Simulation summary

Task: estimate the transition-state theory on RPBE//r2SCAN+rVV10 result for the reaction Si2H6(g) → Si2H5* + H* (dissociative adsorption) at the two atoms of one dimer (bare Si and bare Si) on clean 2×1-reconstructed Si(001) surface with one Ge impurity just beneath the reaction site (2.36 nm² cell) (remark: r2SCAN+rVV10 missed its lab check on barriers).
Answer: log10(rate/s⁻¹) per free site from the gas at 1 Torr, 400 °C -1.6, log10(rate/s⁻¹) per free site from the gas at 1 Torr, 600 °C -1.0, log10(rate/s⁻¹) per free site from the gas at 1 Torr, 800 °C -0.5 and log10(rate/s⁻¹) per free site from the gas at 1 Torr, 1000 °C -0.2

Task: estimate the a collision-limit estimate on ωB97M-V//PBE0-D3(BJ) with Lindemann falloff result for the gas-phase reaction SiCl2I2 → SiCl2I + I (remark: not checked against measurements).
Answer: log10 of the upper limit to the rate constant in s⁻¹ at 300 °C in 100 Pa of N2 -10.3

Q: What does a collision-limit estimate on PBE0-D3(BJ) give for the gas-phase reaction PMe2(OH) → PMe2 + OH (remark: not checked against measurements)?
A: The upper bound on log10(k∞/s⁻¹) at 200 °C is -24.7, the upper bound on log10(k∞/s⁻¹) at 300 °C is -17.3 and the upper bound on log10(k∞/s⁻¹) at 400 °C is -12.0.

Task: estimate the harmonic free energies on optB88-vdW//rev-vdW-DF2 result for an adlayer of atomic F on Co/Si-terminated CoSi2(110) (1.21 nm² cell) (remark: not checked against measurements; rough, and ignores reactions; a lower bound, as no denser layer was counted).
Answer: steady coverage at thermodynamic equilibrium under 10 Pa F2 at 200 °C 17.3 per nm², steady coverage at thermodynamic equilibrium under 10 Pa F2 at 300 °C 17.3 per nm² and steady coverage at thermodynamic equilibrium under 10 Pa F2 at 400 °C 17.3 per nm²

Task: estimate the PBE0-D3(BJ) result for gaseous NBr3.
Answer: N-Br bond length (central atom to ligand) 1.905 Å, q_IAO of the central N -0.42 e and central-atom N charge from Bader charge analysis -0.51 e

Q: What does r2SCAN+SOC give for As2LaRu2 in I4/mmm (r2SCAN structure)?
A: The areal ballistic conductance for transport normal to the (001) plane is 0.662 ×10¹⁵ S/m², the areal ballistic conductance for transport normal to the (100) plane is 0.387 ×10¹⁵ S/m², the areal ballistic conductance for transport normal to the (110) plane is 0.372 ×10¹⁵ S/m², the areal ballistic conductance for transport normal to the (101) plane is 0.447 ×10¹⁵ S/m² and the areal ballistic conductance for transport normal to the (111) plane is 0.413 ×10¹⁵ S/m².

Q: What does PBE0-D3(BJ) give for gaseous [GaMe3]2?
A: The permanent electric dipole moment is 0.07 D, the E(HOMO) is -7.45 eV, the calculated ε_LUMO − ε_HOMO is 7.06 eV, the zero-point vibrational correction is 568.3 kJ mol⁻¹, the standard absolute molar entropy, 298 K is 535 J/(mol K) and the harmonic frequency of the mode with the highest IR intensity is 638 cm⁻¹.

Q: What does PBE0-D3(BJ)//ωB97X-D3(BJ) give for the gas-phase dissociative electron attachment e⁻ + MnF4 → MnF3 + F⁻ (remark: not checked against measurements)?
A: The minimum energy thermochemically required for the reaction at 0 K is -0.93 eV.

Task: estimate the PW6B95-D3(BJ)//ωB97X-D3(BJ) result for the gas-phase ligand-exchange reaction CuI + AlH3 → CuH + AlH2I (remark: not checked against measurements).
Answer: enthalpy change of the reaction at 298 K 13.4 kJ mol⁻¹

Task: estimate the r2SCAN+rVV10 result for MeOH adsorbed on fluorinated rutile SnO2(110), with 4.7 terminal F and 4.7 bridging F per nm² (coverage 0.78 per nm², intact).
Answer: net atoms-in-molecules (Bader) charge on the adsorbate 0.13 e and change in vacuum level on adsorption -0.87 eV

Task: estimate the r2SCAN result for near-interface W_Ga plus H in an a-Al2O3/a-InGa3Zn2O8 stack (6.3 Å into the amorphous InGa3Zn2O8 from interface 1) (remark: one site in one model; shallow levels aren't counted; includes a wider rearrangement of the stack).
Answer: equilibrium charge state over the entire bandgap of amorphous InGa3Zn2O8 4 e

Q: What does ωB97X-D3(BJ) give for the prereaction complex for the ligand exchange ZrF4(g) + Zn(C2H5)2(g) → Zr(C2H5)F3(g) + Zn(C2H5)F(g) (singlet)?
A: The r(Zr–F) of the scissile bond is 1.93 Å, the Mayer bond index of the Zr-F bond that the reaction cleaves is 0.84, the r(Zn–C) of the scissile bond is 2.00 Å, the Mayer bond index of the Zn-C bond that the reaction cleaves is 0.83, the Zr–C distance (bond formed in the reaction) is 2.69 Å and the bond order (Mayer) of the Zr–C bond formed on going from reactants to products is 0.21.